DFT results

| formula | theory | remark | activation barrier from the adsorbed reactant [eV] | energy of the transition state relative to the gas-phase reactant [eV] |
|---|---|---|---|---|
| elementary step cyclo[C(CHCH3)CHCHCHCH]* → cyclo[C(CHCH2)CHCHCHCH]* + H* on the Ru(0001) surface | optB88-vdW//rev-vdW-DF2 | the same calculation in rev-vdW-DF2 missed its lab check | 0.66 | -2.91 |